First-principles data

Calculations on ZrAl3 in I4/mmm (D023 structure, in tension along [110], other stresses relaxed) with r²SCAN yield a bond distance r_Zr–Al (bond with the largest elongation, ε_tensile = 0%) of 2.830 angstrom, a bond distance r_Zr–Al (bond with the largest elongation, ε_tensile = 1%) of 2.859 angstrom, a bond distance r_Zr–Al (bond with the largest elongation, ε_tensile = 2.5%) of 2.901 angstrom, a bond distance r_Zr–Al (bond with the largest elongation, ε_tensile = 5%) of 2.972 angstrom, a bond distance r_Zr–Al (bond with the largest elongation, ε_tensile = 7.5%) of 3.043 angstrom and a bond distance r_Zr–Al (bond with the largest elongation, ε_tensile = 10%) of 3.114 angstrom.